## Cu$_{6}$STe$_{5}$ (Pmm2), +1% biaxial strain parallel to (001)
PBE+D3(BJ) results
longest distance from Cu to its first shell of neighbours: 2.699 Å
strain normal to the (001) plane: -1.512 %